formula & symmetry & theory & E$_{f}$ [eV/atom] \\
\hline
orthorhombic BaPoO$_{3}$ & Imma & r²SCAN & -2.0 \\